We ran r²SCAN+rVV10 on the reaction O-H* + Ru(tmm)(CO)3 → O-Ru(CO)3(tmm·H)* (Ru(tmm)(CO)3 = tricarbonyl(trimethylenemethane)ruthenium) on ($\bar{1}$11) facet of monoclinic HfO$_2$ bearing 2.3 terminal and 2.3 bridging hydroxyl (OH) groups per square nanometer (in-plane cell area 1.31 nm²) (remark: not checked against measurements; includes a surface proton's move; the reference surface relaxed to a lower form; the surface rearranged as it relaxed) and found that its energy change of reaction from isolated reactants to adsorbed products is -0.57 eV.